Sn2Pb3Se2Te3 (space group R3m, no. 160) by r2SCAN+rVV10 → formation energy from the elements -0.47 eV atom⁻¹
RbKMgCl4 (space group I4mm) by HSE06 (remark: doubtful: it includes the strain energy of another functional's geometry) → formation energy from the elements -2.07 eV atom⁻¹
AgV2Ga4 (space group I4/mmm, no. 139) by AM05 → formation energy from the elements -0.09 eV atom⁻¹
La2RhGa (space group P4/mmm, no. 123) by TM → formation energy from the elements -0.55 eV atom⁻¹
K2H2S (space group C2/c, no. 15) by PBEsol → formation energy from the elements -0.66 eV atom⁻¹
Pt4ZnCuAl2 (space group Cmmm, no. 65) by HSE06 → formation energy from the elements -0.92 eV atom⁻¹
Ga3In2As4Sb (space group Imm2, no. 44) by SCAN (remark: doubtful: it includes the strain energy of another functional's geometry) → formation energy from the elements -0.28 eV atom⁻¹
Sr2AuN (space group R3m, no. 160) by WC (remark: doubtful: it includes the strain energy of another functional's geometry) → formation energy from the elements -0.76 eV atom⁻¹
LaMnFePb2 (space group I-4m2, no. 119) by PET-OMat-S (machine-learned potential) (remark: not the ground state) → formation energy from the elements 0.08 eV atom⁻¹
Rh2Cu3 (space group R-3m) by r²SCAN → formation energy from the elements 0.04 eV atom⁻¹
BaMgCd (space group P-6m2, no. 187) by SG4 → formation energy from the elements -0.16 eV atom⁻¹
MgLa2YN (space group P4/mmm, no. 123) by PBEsol → formation energy from the elements -0.32 eV atom⁻¹
ZrRh2Ga (space group I4/mmm, no. 139) by PET-OMat-S (machine-learned potential) → formation energy from the elements -0.87 eV atom⁻¹
Ga3Al4P6As (space group R3m, no. 160) by BEEF-vdW (remark: doubtful: it includes the strain energy of another functional's geometry) → formation energy from the elements -0.53 eV atom⁻¹
Sc2Si3 (space group Fdd2, no. 43) by r²SCAN → formation energy from the elements -0.62 eV atom⁻¹
WTi2TaC4 (space group R3m) by r²SCAN → formation energy from the elements -0.71 eV atom⁻¹